Computed values

PBEsol ΔSCF on r2SCAN+rVV10 geometries gives a Si atom (bonded to 2 Cl, and to 2 Si of the surface) of intact adsorbed SiCl2 on bare NiSi(010), in the setting Pnma, whose b is the shortest axis (coverage 0.89 per nm²) (remark: its lab check passed, but had no case like this; the thin slab distorts; the surface is metastable, as it has a lower form; at best metastable, as a reacted form is lower) a core-level Si 2p3/2 binding energy (from the Fermi level, calibrated to one measured line) of 100.76 eV and a core-level Si 2p3/2 binding-energy shift (relative to the substrate's own line) of 0.99 eV.
r2SCAN ΔSCF on r2SCAN+rVV10 geometries gives a Si atom (in I3Si; bonded to 3 I, and to O of the surface) of reacted SiI4 (split into I3Si (on Hf and O) and I (on Hf)) on bare monoclinic HfO2(-111) (coverage 0.76 per nm²) (remark: its lab check passed, but had no case like this; other products may be lower) a core-level Si 2p3/2 binding energy (from the vacuum level of the adsorbate-free surface, calibrated to one measured line) of 108.10 eV.
r2SCAN ΔSCF on r2SCAN+rVV10 geometries gives a surface Si atom (bonded to Si and 2 Ge, and to C of the adsorbate; 2.0 Å below the adsorbate-free surface's top heavy atom) beside reacted AlMe3 (split into C2H6AlCl (with Cl from the slab, on Cl) and CH3 (on Si)) on Si<sub>0.5</sub>Ge<sub>0.5</sub>(100)(2×1) surface with one chlorine atom bonded to each end of every dimer (coverage 0.82 per nm²) (remark: its lab check passed, but had no case like this; one random arrangement of the alloy; other products may be lower) a core-level Si 2p3/2 binding energy (from the vacuum level of the adsorbate-free surface, calibrated to one measured line) of 105.40 eV, a core-level Si 2p3/2 binding-energy shift (relative to the substrate's own line) of 0.09 eV, an initial-state part of the Si 2p3/2 shift (relative to the substrate's own line) of -0.12 eV and a final-state (screening) part of the Si 2p3/2 shift (relative to the substrate's own line) of 0.21 eV.
PBEsol ΔSCF on r2SCAN+rVV10 geometries gives a Si atom (in Cl3Si; bonded to 3 Cl, and to C of the surface) of reacted SiCl4 (split into Cl3Si (on C) and Cl (on C)) on bare (100) face of diamond, reconstructed 2×1 with symmetric dimers (coverage 0.99 per nm²) (remark: its lab check passed, but had no case like this; other products may be lower) a core-level Si 2p3/2 binding energy (from the vacuum level of the adsorbate-free surface, calibrated to one measured line) of 108.23 eV.
PBEsol ΔSCF on r2SCAN+rVV10 geometries gives a Si atom (bonded to 2 N and 2 C) of intact adsorbed SiMe2(NMe2)2 on clean (110) surface of InP (coverage 0.68 per nm²) (remark: its lab check passed, but had no case like this) a core-level Si 2p3/2 binding energy (from the vacuum level of the adsorbate-free surface, calibrated to one measured line) of 106.17 eV.
HSE06 ΔSCF on r2SCAN+rVV10 geometries predicts that a surface Si atom (bonded to O and N, and to 2 O of the adsorbate; 1.6 Å below the adsorbate-free surface's top heavy atom) beside reacted RuO4 (turned into H2NO4Ru (with NH2 from the slab, on Si)) on NH<sub>2</sub>-, OH- and NH-terminated amorphous Si<sub>2</sub>N<sub>2</sub>O (1.7, 3.4 and 3.4 per nm², respectively) (coverage 0.85 per nm²) (remark: its lab check passed, but had no case like this; one small patch, and a learned potential made the glass; the surface is metastable, as it has a lower form; other products may be lower; less sure, as electrons probably drifted into a level that the hole pulls down) has a core-level Si 2p3/2 binding energy (from the vacuum level of the adsorbate-free surface, calibrated to one measured line) of 107.00 eV and a core-level Si 2p3/2 binding-energy shift (relative to the substrate's own line) of 0.30 eV.
PBEsol ΔSCF on r2SCAN+rVV10 geometries predicts that a surface Si atom (bonded to 4 O, and to C of the adsorbate; 1.4 Å below the adsorbate-free surface's top heavy atom) beside intact adsorbed HfCp2Me2 on dehydrated amorphous SiO<sub>2</sub> surface exposing strained silicon atoms and bearing 1.4 free OH groups per square nanometer (coverage 0.69 per nm²) (remark: its lab check passed, but had no case like this; one small patch, and a learned potential made the glass; the surface is metastable, as it has a lower form; partly dissociated, with a bond stretched by over 18%; at best metastable, as a reacted form is lower) has a core-level Si 2p3/2 binding energy (from the vacuum level of the adsorbate-free surface, calibrated to one measured line) of 108.32 eV and a core-level Si 2p3/2 binding-energy shift (relative to the substrate's own line) of -0.25 eV.
r2SCAN ΔSCF on r2SCAN+rVV10 geometries predicts that a surface Si atom (bonded to Si and 4 Ti, and to C of the adsorbate; 0.1 Å above the adsorbate-free surface's top heavy atom) beside intact adsorbed RuCp2 on bare C54-TiSi2(001) (coverage 0.64 per nm²) (remark: its lab check passed, but had no case like this; the thin slab distorts; the surface is metastable, as it has a lower form; partly dissociated, with a bond stretched by over 18%; a bond of the surface opens) has a core-level Si 2p3/2 binding energy (from the Fermi level, calibrated to one measured line) of 99.26 eV, a core-level Si 2p3/2 binding-energy shift (relative to the substrate's own line) of 0.29 eV, an initial-state part of the Si 2p3/2 shift (relative to the substrate's own line) of 0.28 eV and a final-state (screening) part of the Si 2p3/2 shift (relative to the substrate's own line) of 0.01 eV.